Calculated properties

CoPdZrO6 (Pc) was studied in r2SCAN+U (remark: the magnetic order is undecided), where its largest atomic magnetic moment equals 0.42 μB, its μ_0M equals 0.13 T, its absolute value of the spin polarization at E_F equals 98 % and its ferromagnetic stabilization energy relative to the lowest competing magnetic order equals 0.0 meV per magnetic atom. monoclinic ZrMo₂O₇ (P2₁/c, No. 14) was studied in r2SCAN+rVV10 (remark: the magnetic order is undecided), where its largest atomic magnetic moment equals 1.00 μB, its μ_0M equals 0.20 T, its absolute value of the spin polarization at E_F equals 100 % and its ferromagnetic stabilization energy relative to the lowest competing magnetic order equals 1 meV per magnetic atom. Within DFT (r2SCAN), rhombohedral GaGe₂As (R3m, No. 160) is found to have a volume per atom of 22.9 A^3/atom. Within r2SCAN+U, CuPdO2 (I41/amd) (remark: not an altermagnet) is found to have a maximum spin polarization of the current over all directions of 0.00 %, a maximal altermagnetic spin-splitting energy of 0.00 eV and a mean altermagnetic spin-splitting energy ⟨ΔE⟩ of 0.000 eV. Within DFT (r2SCAN), tetragonal La₃V₄Fe₃ (P4/nmm, No. 129) (remark: the magnetic order is undecided) is found to have a largest atomic magnetic moment of 2.35 μB, a μ_0M of 0.08 T and an absolute value of the spin polarization at E_F of 6 %. monoclinic TaWS₅ (Pc, No. 7) (NSP calculation) was studied in r2SCAN+rVV10, where its density ρ equals 6.47 g/cm3 and its cohesive energy (E_coh) equals 5.45 eV/atom. a hexagonal U₂ZnGa₃(101̄0) slab (P6₃/mmc, No. 194) was studied in DFT (r2SCAN), where its surface formation energy equals 1.41 J/m2. Within DFT (r2SCAN), triclinic C₂₁N (P1̄, No. 2) is found to have a density ρ of 2.20 g/cm3, a decomposition energy (negative if stable) of 43 meV atom⁻¹ and a cohesive energy (E_coh) of 7.44 eV/atom. rhombohedral ferroferric oxide (Fe₃O₄) (R3̄, No. 148) was studied in r2SCAN+U, where its largest atomic magnetic moment equals 3.71 μB, its μ_0M equals 0.00 T and its ferromagnetic stabilization energy relative to the lowest competing magnetic order equals -234 meV per magnetic atom. Experimentally, Fe3O4 (Fd-3m) has an ordered moment of 4 μB (powder, for Fe, 298 K, A (tetrahedral) site, room temperature uncertain). Experimentally, Fe3O4 (magnetite, Fd-3m) has a saturation magnetisation of 0.6 T (saturation). Within r2SCAN+U, orthorhombic titanium(III) oxide (Ti₂O₃) (Pbcn, No. 60) is found to have a ΔE_f of -3.13 eV/atom. When Ti2O3 (β, R-3c) is measured, the formation enthalpy is -1520.9 kJ/mol (298 K). VMn4H5 (I4/m) was studied in DFT (r2SCAN), where its bulk modulus B equals 120 GPa. Within DFT (r2SCAN), tetragonal Mn₃Fe₄Co (I4/mmm, No. 139) is found to have a volume per atom of 12.0 A^3/atom. cubic Mn₄Ni₃CuAs₄ (P4̄3m, No. 215) was studied in DFT (r2SCAN), where its modulus of rigidity equals 46 GPa and its Young's modulus E equals 122 GPa. orthorhombic Fe₃CoB₃ (Pnma, No. 62) was studied in DFT (r2SCAN), where its magnetic moment equals 1.15 μB per atom. Within DFT (r2SCAN), Fe6SnGe (P4/mmm) is found to have a density ρ of 8.34 g/cm3, a decomposition energy (negative if stable) of 98 meV atom⁻¹, a cohesive energy (E_coh) of 4.34 eV/atom and a DOS(E_F) of 0.53 per eV per atom. tetragonal CuPdTe₃ (P4/nmm, No. 129) was studied in r2SCAN+rVV10, where its volume per atom equals 23.9 A^3/atom.